DFT results

- Cu(111)/TiN(001): r²SCAN+rVV10 ideal work of separation (W_sep) 1.94 J/m², work of adhesion (limited to the metal's work of cohesion) 1.94 J/m², contact angle 87 deg, interfacial spacing d 2.32 Å